DFT results

tetragonal RbTl$_{2}$NbSe$_{4}$ (I-42m) by MACE-MPA-0 (machine-learned potential) => formation energy -0.8 eV/atom
BaMg2Zn2 (Cmmm) by HSE06 hybrid DFT => formation energy -0.1 eV/atom
Cs2HfBrI5 (I4mm) by r²SCAN+SOC => formation energy -1.7 eV/atom
MgRuAs (P4/nmm) by MACE-MPA-0 (machine-learned potential) => formation energy -0.4 eV/atom
MgCdZnTe3 (R3m) by r²SCAN-L => formation energy -0.7 eV/atom
cubic Hf$_{3}$ZrC$_{4}$ (Pm-3m) by MS-PBEl => formation energy -1.0 eV/atom
tetragonal Fr$_{5}$HBr$_{4}$ (I4/m) by LAK (remark: doubtful: it includes the strain energy of another functional's geometry) => formation energy -1.7 eV/atom
cubic MnNiPtAl (F-43m) by HSE06 hybrid DFT => formation energy -0.8 eV/atom